Simulation summary

| crystal | symmetry | system | functional | remark | CBM depth below vacuum [eV] |
|---|---|---|---|---|---|
| tetragonal lead monoxide | - | (001) face, Pb-terminated, with 2 O beneath, from the bulk band edges | HSE06 | - | 2.6 |
| calcium carbonate | P321 | (101̄0) face, O-terminated, with CaCO beneath, from the bulk band edges | r²SCAN | - | 1.6 |
| Sr4Nb2O9 | P63/m | (10-10) surface, ending in 2 Sr (out of Sr2Nb2) over 2 O, O, O, 2 Nb (out of Sr2Nb2) and 2 O, from the bulk band edges | HSE06 | - | -0.5 |
| ZnMn₃O₇ (zinc manganese oxide) | R3̄ | (0001) face, Zn-terminated, with 7 O beneath, from the bulk band edges | r2SCAN+U | - | 5.5 |
| orthorhombic zinc monoarsenide | - | (001) face, Zn-terminated, with As beneath, from the bulk band edges | r²SCAN | - | 4.0 |
| MgHfN2 | R-3m | (10-17) surface, ending in half a plane of Mg over N, from the bulk band edges | HSE06 | - | 2.0 |
| SrErCuS₃ (strontium erbium copper sulfide) | Cmcm | (011) face, Cu-terminated, with S beneath, from the bulk band edges | HSE06 | 4f levels left out | 3.8 |
| SrNi₂F₆ (strontium nickel fluoride) | P3̄1m | (101̄0) face, SrF₂-terminated, with Ni beneath, from the bulk band edges | r2SCAN+U | - | 1.0 |
| Cu2CdSnSe2S2 | Fmm2 | (100) surface, ending in Cu2Se2 over CdSnS2, from the bulk band edges | HSE06 | - | 5.3 |
| iridium sesquisulfide | Pbcn | (100) face, S-terminated, with Ir beneath, from the bulk band edges | r²SCAN | - | 4.2 |
| Y₂Mo₄O₁₅ (yttrium molybdenum oxide) | P2₁/c | (010) face, O-terminated, with O, O, Mo, O and O beneath, from the bulk band edges | HSE06 | - | 5.0 |
| C₁₂H₁₆CaK₂N₁₂O₁₆ | C2/m | (110) face, terminated by 2 H, with 2 O beneath, from the bulk band edges | r2SCAN+rVV10 | - | 1.7 |
| Cd1 P1 Sb1 Sn1 | Cc | (111̄) face, terminated by a half-occupied layer of Sb, with Sn, Sb and Sn beneath, from the bulk band edges | r2SCAN+rVV10 | - | 4.2 |
| Ca₂Zr₃O₈ (calcium zirconium oxide) | C2/m | (100) face, Ca-terminated, with 2 O beneath, from the bulk band edges | r²SCAN | - | 0.3 |
| Bi2Ti4O11 | C2/m | (010) surface, ending in Bi2Ti4O11 over Bi2Ti4O11, from the bulk band edges | r²SCAN | - | 3.7 |
| AuCrS2 | R-3m | (01-12) surface, ending in S over AuCr, from the bulk band edges | r²SCAN | - | 4.6 |